crystal; system; functional; remark; result
cubic BN (F-43m) with C on 3.12% of the N sites (2.7×10²¹ cm⁻³); periodic array of neutral dopants, at the undoped r2SCAN lattice, site symmetry -43m, no spin-orbit coupling; HSE06 on r2SCAN geometries; "not checked against measurements; another form is close in energy, and other methods may prefer it"; "shift caused by doping in the lowest of the levels split from the top of the valence band -0.994 eV; share of the valence-band-edge spectral weight in the lowest split level 16 %; energy of the second-lowest VBM-derived level in the doped crystal relative to the undoped VBM 0.461 eV; spectral weight carried by the second-lowest component of the split valence band maximum 83 %"
Zn2SnO4 (P4122):Hf_Zn 12.5%, 3.1×10²¹ cm⁻³; uncharged dopants in a regular array, each next to 6 oxygen atoms, r2SCAN lattice as before doping, point symmetry 1 at the dopant, SOC ignored; TASK on r2SCAN geometries; "not checked against measurements; another form is close in energy, and other methods may prefer it"; "shift caused by doping in the lowest of the levels split from the top of the valence band -0.228 eV; share of the valence-band-edge spectral weight in the lowest split level 10 %; energy of the second-lowest VBM-derived level in the doped crystal relative to the undoped VBM -0.142 eV; spectral weight carried by the second-lowest component of the split valence band maximum 11 %; doping-induced shift of the third-lowest split valence band edge level -0.024 eV; spectral weight of level 3 (third-lowest in energy) of the split valence band edge 41 %"
germanium-doped anatase TiO2 (I41/amd), 6.25% Ti-site substitution, 1.8×10²¹ cm⁻³; periodic neutral impurities, r2SCAN lattice of the undoped host, spin-orbit coupling neglected; LAK on r2SCAN geometries; not checked against measurements; "shift caused by doping in the lowest of the levels split from the top of the valence band -0.064 eV; share of the valence-band-edge spectral weight in the lowest split level 33 %; energy of the second-lowest VBM-derived level in the doped crystal relative to the undoped VBM 0.063 eV; spectral weight carried by the second-lowest component of the split valence band maximum 65 %"
Si (Fd-3m) with Mg on 1.56% of the Si sites (7.7×10²⁰ cm⁻³); periodic array of neutral dopants, at the undoped r2SCAN lattice, no spin-orbit coupling; LAK on r2SCAN geometries; "not checked against measurements; its carriers are neither clearly free nor bound; the valence band edge is ill-defined"; "minority-spin VB edge shift (doped − undoped), lowest split level -0.344 eV; minority-spin spectral weight of the lowest VBM sublevel 51 %; shift due to doping of the second-lowest minority-spin level arising from the splitting of the valence band maximum (VBM) 0.564 eV; spectral weight of the next-to-lowest minority-spin level formed by the splitting of the top of the valence band 47 %"
anatase TiO2 (I41/amd) doped with Ce on 3.12% of the Ti sites (9.1×10²⁰ cm⁻³); periodic neutral impurities, r2SCAN lattice of the undoped host, spin-orbit coupling neglected; LAK on r2SCAN geometries; not checked against measurements; "shift caused by doping in the lowest of the levels split from the top of the valence band -0.194 eV; share of the valence-band-edge spectral weight in the lowest split level 9 %; energy of the second-lowest VBM-derived level in the doped crystal relative to the undoped VBM 0.008 eV; spectral weight carried by the second-lowest component of the split valence band maximum 82 %"
Si3Ge (space group P-4m2) in which N replaces 0.694% of the Si atoms (2.5×10²⁰ cm⁻³); ordered alloy, periodic neutral doping, site next to 4 Si atoms, host r2SCAN lattice, single mirror plane at the site, without spin-orbit coupling; r2SCAN meta-GGA; not checked against measurements; "energy shift on doping of the lowest component of the split valence band maximum in the majority-spin channel -0.063 eV; spectral weight of the lowest component of the split valence band maximum in the majority-spin channel 9 %; doping-induced shift of the second-lowest level of the split valence band edge (majority spin) -0.021 eV; share of the valence-band-edge spectral weight in its second-lowest split component (majority spin) 48 %; energy shift on doping of the third-lowest valence-band-edge state, majority spin 0.033 eV; majority-spin spectral weight of the third-lowest level of the split top of the valence band 38 %"
GaAlAs2 (space group P-4m2) in which Cd replaces 3.12% of the Ga atoms (3.4×10²⁰ cm⁻³); long-range-ordered alloy, regularly spaced neutral dopants, constrained to the pristine r2SCAN cell, no SO coupling; r2SCAN meta-GGA; not checked against measurements; "shift caused by doping in the lowest of the levels split from the top of the valence band -0.300 eV; share of the valence-band-edge spectral weight in the lowest split level 13 %; energy of the second-lowest VBM-derived level in the doped crystal relative to the undoped VBM 0.082 eV; spectral weight carried by the second-lowest component of the split valence band maximum 86 %"
Si3Ge (space group P-4m2) in which Tl replaces 6.25% of the Ge atoms (7.5×10²⁰ cm⁻³); long-range-ordered alloy, regularly spaced neutral dopants, constrained to the pristine r2SCAN cell, no SO coupling; TASK on r2SCAN geometries; not checked against measurements; "shift caused by doping in the lowest of the levels split from the top of the valence band -0.912 eV; share of the valence-band-edge spectral weight in the lowest split level 10 %; energy of the second-lowest VBM-derived level in the doped crystal relative to the undoped VBM 0.205 eV; spectral weight carried by the second-lowest component of the split valence band maximum 88 %"
heavily Tl-doped diamond (Fd-3m, doping concentration 2.8 × 10²¹ cm⁻³, 1.56% of C lattice sites); periodic neutral impurities, r2SCAN lattice of the undoped host, spin-orbit coupling neglected; TASK on r2SCAN geometries; "not checked against measurements; the valence band edge is ill-defined"; "energy shift on doping of the lowest component of the split valence band maximum in the majority-spin channel -0.799 eV; spectral weight of the lowest component of the split valence band maximum in the majority-spin channel 58 %; doping-induced shift of the second-lowest level of the split valence band edge (majority spin) 1.156 eV; share of the valence-band-edge spectral weight in its second-lowest split component (majority spin) 36 %"
Pb-doped 4H-SiC (P6₃mc, 1.3×10²¹ cm⁻³, 2.78% of C sites substituted); charge-neutral periodic doping, hexagonal site bonded to 4 silicon atoms, cell fixed to the undoped r2SCAN lattice, dopant site symmetry 3m, no spin-orbit interaction; r2SCAN meta-GGA; "not checked against measurements; another form is close in energy, and other methods may prefer it"; "shift caused by doping in the lowest of the levels split from the top of the valence band -0.211 eV; share of the valence-band-edge spectral weight in the lowest split level 78 %; energy of the second-lowest VBM-derived level in the doped crystal relative to the undoped VBM 1.554 eV; spectral weight carried by the second-lowest component of the split valence band maximum 15 %"
BP (F-43m) with Ge on 1.56% of the P sites (6.7×10²⁰ cm⁻³); periodic array of neutral dopants, at the undoped r2SCAN lattice, no spin-orbit coupling; r2SCAN meta-GGA; not checked against measurements; "shift caused by doping in the lowest of the levels split from the top of the valence band -0.668 eV; share of the valence-band-edge spectral weight in the lowest split level 9 %; energy of the second-lowest VBM-derived level in the doped crystal relative to the undoped VBM 0.132 eV; spectral weight carried by the second-lowest component of the split valence band maximum 90 %"